DFT results

monoclinic LiCuIn2Te3Se (Cm) was studied in DFT (PBEsol), where its transverse speed of sound in a polycrystal equals 1.718 km/s and its elastic Debye temperature equals 186.1 K. orthorhombic Ca4NPSe (Cmcm) was studied in DFT (PBEsol), where its transverse speed of sound in a polycrystal equals 3.702 km/s and its elastic Debye temperature equals 434.1 K. monoclinic Li2ZnBrCl3 (Cm) was studied in DFT (PBEsol), where its transverse speed of sound in a polycrystal equals 1.598 km/s and its elastic Debye temperature equals 185.9 K. orthorhombic Ir2Pt (Immm) was studied in DFT (PBEsol), where its transverse speed of sound in a polycrystal equals 2.830 km/s and its elastic Debye temperature equals 386.2 K.